compound & case & method & remark & result \\
\hline
aqueous Si(SiH3)3–F + H2O reaction (Si–F cleavage, cluster model of Si following a halogen etch) & extra explicit H2O: 6, medium: pure water, mechanism: associative & LC-ωPBE-D3(BJ)/SMD//B3LYP-D4 & this method missed its lab check & ΔG(separated reactants → reactant complex) at 25 °C 19.4 kJ/mol; Gibbs free energy change for forming the intermediate adduct from the separated reactants at 25 °C 23.6 kJ/mol; ΔG‡ of the second TS (Si–F scission with H transfer, 25 °C) measured from the separated reactants 60.5 kJ/mol; ΔG of the product complex vs. separated reactants (25 °C) 18.1 kJ/mol \\
the aqueous cleavage of the Si-O bond of Si(OH)3-OGe(OH)3 (a cluster model of SiGe's oxide) by F⁻ & 3 further explicit waters, etchant at 1 mol/L, associative path & ωB97M-V/C-PCM//B3LYP-D4 & this method missed its lab check & ΔG(separated reactants → reactant complex) at 25 °C -6.6 kJ/mol; Gibbs free energy change at 25 °C from the separated reactants to transition state 1 (Si-F bond-forming step) 23.3 kJ/mol; Gibbs free energy change for forming the intermediate adduct from the separated reactants at 25 °C -0.3 kJ/mol; Gibbs energy of the Si–O cleavage transition state (TS2) at 25 °C measured from the reactants at infinite separation 41.9 kJ/mol; ΔG of the product complex vs. separated reactants (25 °C) 17.3 kJ/mol \\
the aqueous cleavage of the Sn-O bond of Sn(OH)3-OSn(OH)3 (a cluster model of SnO2) by water & no further explicit waters, etchant at 1 mol/L, hydrolysis & r2SCAN-D4/SMD//B3LYP-D4 & this method missed its lab check; includes the metal's uptake of water; the metal may hold too few waters; forms with a further bridge, which can be much lower, were left out & ΔG(separated reactants → reactant complex) at 25 °C -18.6 kJ/mol; free energy change from the separate reactants to the Sn-O bond-breaking transition state at 25 °C 18.6 kJ/mol; ΔG of the product complex vs. separated reactants (25 °C) 13.9 kJ/mol \\
the aqueous cleavage of the Si-O bond of Si(OSi(OH)3)2F-OSi(OH)3 (a cluster model of SiO2) by HF with H3O⁺ & 3 further explicit waters, etchant at 1 mol/L, its parts already together, associative path & PBE0-D3(BJ)/SMD//B3LYP-D4 & this method missed its lab check & ΔG(separated reactants → reactant complex) at 25 °C 13.5 kJ/mol; Gibbs free energy difference ΔG at 25 °C of transition state 1 (Si-F formation accompanied by H transfer) with respect to the sum of the isolated reactants 67.8 kJ/mol; Gibbs free energy change for forming the intermediate adduct from the separated reactants at 25 °C 57.8 kJ/mol; ΔG of the product complex vs. separated reactants (25 °C) 22.3 kJ/mol \\
Ge–H bond cleavage by H2O in the GeH2(SiH3)–H cluster model of SiGe in aqueous solution & microsolvated by 3 additional waters, in pure water, direct adduct-free channel & DLPNO-CCSD(T)/CBS//B3LYP-D4 plus ωB97M-V/SMD solvation & this method missed its lab check & ΔG(separated reactants → reactant complex) at 25 °C 24.0 kJ/mol; Gibbs free energy of activation for Ge–O bond formation, Ge–H bond cleavage and 4 H transfers at 25 °C relative to the separated reactants 210.8 kJ/mol; ΔG of the product complex vs. separated reactants (25 °C) 27.8 kJ/mol \\
reaction of HF with GeH(GeH3)2–SiH3 (model compound for SiGe) that cleaves the Ge–Si linkage in aqueous solution & reactants plus 3 explicit H2O, etchant conc. 1 M, direct non-adduct route & r2SCAN-D4/SMD//B3LYP-D4 & this method missed its lab check & ΔG(separated reactants → reactant complex) at 25 °C 27.4 kJ/mol; activation free energy with respect to the isolated reactants at 25 °C (Ge–Si scission with Ge–F formation and H transfer) 189.0 kJ/mol; ΔG of the product complex vs. separated reactants (25 °C) 33.9 kJ/mol \\
the aqueous cleavage of the Si-O bond of Si(OSiH3)F2-OSiH3 (a cluster model of SiO2) by water (helped by HF) & 3 further explicit waters, etchant at 1 mol/L, associative path & PBE0-D3(BJ)/SMD//B3LYP-D4 & this method missed its lab check & ΔG(separated reactants → reactant complex) at 25 °C 38.3 kJ/mol; Gibbs free energy change at 25 °C from the separated reactants to transition state 1 (Si-O bond-forming step) 54.4 kJ/mol; G(first intermediate, adduct) − G(separated reactants) at 25 °C 42.6 kJ/mol; Gibbs free energy change from the isolated reactants to the second transition state (involving 2 H transfers) at 25 °C 63.5 kJ/mol; Gibbs free energy of the second intermediate (adduct) relative to the separated reactants at 25 °C 44.0 kJ/mol; Gibbs energy ΔG at 25 °C of the third intermediate (an adduct) referenced to infinitely separated reactants 61.0 kJ/mol \\
the aqueous cleavage of the Si-O bond of Si(OH)F2-OSi(OH)3 (a cluster model of SiO2) by water (helped by H3PO4) & 3 further explicit waters, etchant at 1 mol/L, associative path & PBE0-D3(BJ)/SMD//B3LYP-D4 & this method missed its lab check & ΔG(separated reactants → reactant complex) at 25 °C -6.4 kJ/mol; Gibbs free energy change at 25 °C from the separated reactants to transition state 1 (Si-O bond-forming step) 28.2 kJ/mol; G(first intermediate, adduct) − G(separated reactants) at 25 °C 11.4 kJ/mol; free energy of the hydrogen-transfer transition state TS2 with respect to the isolated reactants at 25 °C 24.2 kJ/mol; Gibbs free energy of the second intermediate (adduct) relative to the separated reactants at 25 °C 21.5 kJ/mol; Gibbs energy ΔG at 25 °C of the third intermediate (an adduct) referenced to infinitely separated reactants 42.9 kJ/mol \\
Si-O scission by HF(aq) + H3O⁺(aq) in Si(OH)3-OAl(OH)2(H2O) (Al silicate cluster) & associative reaction path, 1 M etchant as a preformed complex, 3 added explicit waters & LC-ωPBE-D3(BJ)/SMD//B3LYP-D4 & this method missed its lab check; includes the metal's uptake of water; the metal may hold too few waters; forms with a further bridge, which can be much lower, were left out & ΔG(separated reactants → reactant complex) at 25 °C -43.0 kJ/mol; Gibbs free energy change at 25 °C from the separated reactants to transition state 1 (Si-F bond-forming step) 0.8 kJ/mol; G(first intermediate, adduct) − G(separated reactants) at 25 °C -5.1 kJ/mol; free energy of the hydrogen-transfer transition state TS2 with respect to the isolated reactants at 25 °C 15.5 kJ/mol; Gibbs free energy of the second intermediate (adduct) relative to the separated reactants at 25 °C -18.4 kJ/mol; Gibbs free energy change from the isolated reactants to transition state 3 (silicon–oxygen bond scission) at 25 °C -2.8 kJ/mol \\
acid hydrolysis of the Si-O bond in the silicon oxynitride cluster model Si(NHSiH3)(OSiH3)(OH)-OSiH3 by aqueous H3O⁺ & plus 3 explicit H2O, etchant conc. 1 M, proceeding associatively & LC-ωPBE-D3(BJ)/SMD//B3LYP-D4 & this method missed its lab check & ΔG(separated reactants → reactant complex) at 25 °C 29.6 kJ/mol; Gibbs free energy change at 25 °C from the separated reactants to transition state 1 (Si-O bond-forming step) 50.9 kJ/mol; G(first intermediate, adduct) − G(separated reactants) at 25 °C 27.6 kJ/mol; Gibbs free energy of the second intermediate (adduct) relative to the separated reactants at 25 °C 40.4 kJ/mol; Gibbs free energy change at 25 °C from the isolated reactants to the third transition state (transfer of hydrogen) 47.0 kJ/mol; Gibbs energy ΔG at 25 °C of the third intermediate (an adduct) referenced to infinitely separated reactants 47.3 kJ/mol \\
oxidation of the Si–H bond in the silicon cluster model SiH(SiH3)2–H by HO2⁻ in aqueous solution & 1 further explicit water, etchant at 1 mol/L, multistep oxidation & ωB97M-V/C-PCM//B3LYP-D4 & this method missed its lab check; with so few waters the separated reactants lie too high, so the etchant seems too reactive & ΔG(separated reactants → reactant complex) at 25 °C 16.1 kJ/mol; Gibbs free energy change for forming the intermediate adduct from the separated reactants at 25 °C -6.2 kJ/mol; ΔG of the product complex vs. separated reactants (25 °C) -423.6 kJ/mol \\
the aqueous cleavage of the Si-N bond of Si(NHSiH3)2(NH2)-NH2 (a cluster model of silicon nitride) by water (helped by H2PO4⁻) & 3 further explicit waters, etchant at 1 mol/L, associative path & LC-ωPBE-D3(BJ)/SMD//B3LYP-D4 & this method missed its lab check & ΔG(separated reactants → reactant complex) at 25 °C 12.3 kJ/mol; Gibbs free energy change at 25 °C from the separated reactants to transition state 1 (Si-O bond-forming step) 29.7 kJ/mol; G(first intermediate, adduct) − G(separated reactants) at 25 °C -21.5 kJ/mol; free energy of the hydrogen-transfer transition state TS2 with respect to the isolated reactants at 25 °C 24.3 kJ/mol; Gibbs free energy of the second intermediate (adduct) relative to the separated reactants at 25 °C -35.1 kJ/mol; free-energy change at 25 °C on going from the isolated reactants to the third transition state (formation of the Si-O bond) 10.7 kJ/mol \\
ethylenediamine-promoted Si–O bond hydrolysis of the SiO2 cluster model Si(OSiH3)(OH)2-OSiH3 in water & plus 3 explicit H2O, etchant conc. 1 M, proceeding associatively & r2SCAN-D4/SMD//B3LYP-D4 & this method missed its lab check & ΔG(separated reactants → reactant complex) at 25 °C -12.7 kJ/mol; Gibbs energy change at 25 °C on going from the separated reactants to transition state 1 (Si-O formation accompanied by 2 H transfers) 33.9 kJ/mol; Gibbs free energy change for forming the intermediate adduct from the separated reactants at 25 °C 16.7 kJ/mol; Gibbs energy of the Si–O cleavage transition state (TS2) at 25 °C measured from the reactants at infinite separation 43.3 kJ/mol; ΔG of the product complex vs. separated reactants (25 °C) -9.9 kJ/mol \\
silicon nitride wet-etch step in which aqueous HF with acetic acid breaks the Si-N bond of the model cluster Si(OH)3-NHSiH3 & associative reaction path, 1 M etchant as a preformed complex, 3 added explicit waters & ωB97M-V/C-PCM//B3LYP-D4 & this method missed its lab check & ΔG(separated reactants → reactant complex) at 25 °C 29.5 kJ/mol; Gibbs free energy change at 25 °C from the separated reactants to transition state 1 (Si-F bond-forming step) 37.7 kJ/mol; Gibbs free energy change for forming the intermediate adduct from the separated reactants at 25 °C -8.8 kJ/mol; Gibbs energy of the Si–N cleavage transition state (TS2) at 25 °C measured from the reactants at infinite separation 3.5 kJ/mol; ΔG of the product complex vs. separated reactants (25 °C) -37.9 kJ/mol \\
the aqueous cleavage of the Si-Si bond of SiH2(OH)-SiH2BH3⁻ (a cluster model of boron-doped silicon) by OH⁻ & 3 further explicit waters, etchant at 1 mol/L, associative path & PBE0-D3(BJ)/SMD//B3LYP-D4 & this method missed its lab check; continuum solvation is poor at so high a charge & ΔG(separated reactants → reactant complex) at 25 °C 1.4 kJ/mol; Gibbs free energy difference ΔG at 25 °C of transition state 1 (Si-O formation accompanied by H transfer) with respect to the sum of the isolated reactants 51.9 kJ/mol; G(first intermediate, adduct) − G(separated reactants) at 25 °C 40.1 kJ/mol; Gibbs free energy of TS2 (Si–Si bond cleavage) relative to the separated reactants at 25 °C 94.5 kJ/mol; Gibbs free energy change at 25 °C from the separated reactants to the second intermediate, with the bond broken and a new group bonded to the central atom 66.4 kJ/mol; Gibbs free energy change at 25 °C from the isolated reactants to the third transition state (transfer of hydrogen) 66.0 kJ/mol \\
wet-etch step in which aqueous OH⁻ and N(CH3)4⁺ together break the Si-O bond of the SiO2 model Si(OSiH3)2F-OSiH3 & associative reaction path, 1 M etchant as a preformed complex, 3 added explicit waters & LC-ωPBE-D3(BJ)/SMD//B3LYP-D4 & this method missed its lab check & ΔG(separated reactants → reactant complex) at 25 °C 22.7 kJ/mol; Gibbs free energy change at 25 °C from the separated reactants to transition state 1 (Si-O bond-forming step) 41.9 kJ/mol; Gibbs free energy change for forming the intermediate adduct from the separated reactants at 25 °C -30.7 kJ/mol; Gibbs energy of the Si–O cleavage transition state (TS2) at 25 °C measured from the reactants at infinite separation 16.5 kJ/mol; ΔG of the product complex vs. separated reactants (25 °C) -22.3 kJ/mol \\